Computed values

Task: estimate the DFT (PBEsol) result for Heusler MnPd2Sb.
Answer: heat of formation -0.3 eV/atom

Task: estimate the r2SCAN meta-GGA result for orthorhombic La1 Lu1 Si2 (#38).
Answer: heat of formation -0.8 eV/atom

Q: What does r²SCAN+rVV10+SOC give for tetragonal Be1 Hg2 Te4 Zn1 (#115)?
A: The heat of formation is -0.3 eV/atom.

Task: estimate the PET-OMat-S (machine-learned potential) result for Ga4AlBP6 (P3m1).
Answer: heat of formation -0.3 eV/atom

Task: estimate the RPA@PBEsol result for cubic Co1 Ni2 Si1 (#216) (remark: doubtful: it includes the strain energy of another functional's geometry).
Answer: heat of formation -0.2 eV/atom

Q: What does SevenNet-0 (machine-learned potential) give for cubic Fe1 Ru1 Sn1 Zr1 (#216)?
A: The heat of formation is -0.4 eV/atom.

Task: estimate the r2SCAN meta-GGA result for monoclinic La2 O6 Pt1 Zn1 (#12).
Answer: heat of formation -2.5 eV/atom

Q: What does r²SCAN+D4 give for tetragonal Cs1 P1 Sr1 (#129)?
A: The heat of formation is -0.9 eV/atom.

Q: What does MACE-MPA-0 (machine-learned potential) give for rhombohedral Cd3 O6 Y2 (#160)?
A: The heat of formation is -2.2 eV/atom.

Task: estimate the TM result for tetragonal Cu1 Ni1 Ru4 Ta2 (#123) (remark: doubtful: it includes the strain energy of another functional's geometry).
Answer: heat of formation -0.2 eV/atom

Task: estimate the DFT (PBEsol) result for orthorhombic Co3 Ga1 Ru2 (#65).
Answer: heat of formation 0.1 eV/atom

Task: estimate the r2SCAN meta-GGA result for tetragonal C1 O2 (#136) (remark: doubtful: it includes the strain energy of another functional's geometry).
Answer: heat of formation -1.3 eV/atom

Task: estimate the DFT (PBEsol) result for hexagonal B1 Sn3 Zr5 (#193).
Answer: heat of formation -0.8 eV/atom

Q: What does DFT (PBEsol) give for monoclinic Ba2 Mo3 O8 (#12)?
A: The heat of formation is -2.2 eV/atom.

Q: What does PET-OMat-S (machine-learned potential) give for tetragonal Cr1 Ru5 Si4 (#123) (remark: not the ground state)?
A: The heat of formation is -0.5 eV/atom.

Task: estimate the DFT (PBEsol) result for tetragonal Nb1 Ni2 Rh1 (#123).
Answer: heat of formation -0.4 eV/atom